Computed values

Task: estimate the DFT (PBE) result for Ag5As [R32] (remark: doubtful: it includes the strain energy of another functional's geometry).
Answer: ΔEf 0.08 eV atom⁻¹